DFT results

| compound | symmetry | system | theory | remark | result |
|---|---|---|---|---|---|
| VMgO3 | Cmcm | - | HISS | - | S-wave velocity of the polycrystalline material 3.688 km s⁻¹; ΘD (elastic) 516.1 K |
| ZrPtGe2 | P4/nmm | on the lattice of ZrCoGe2 | r2SCAN | - | room-temperature resistivity 23.5 μΩ·cm |
| Si3GeTe4I4 | P1 | - | rVV10 | doubtful: it relaxed to a cell whose proportions differ from the given one's by over 8% | formation energy from the elements -0.29 eV per atom |
| BeRb2O2 | I4/mmm | - | GW (G0W0@HSE06) | - | calculated electronic band gap 5.35 eV |
| SrZnF5 | C2/c | - | PBEsol | - | B0 62 GPa |
| AlCuMg | Imma | at 15 GPa | r²SCAN+D3(BJ)-ATM | - | volume 13.6 A^3/atom |
| Zn6Te5S | Cm | +1% biaxial strain in the (001) plane | r²SCAN+D3(BJ) | - | volume 27.1 A^3/atom |
| SnCr2 | I4/mmm | - | LDA | without LO-TO splitting | highest Γ-point phonon frequency 341 cm^-1 |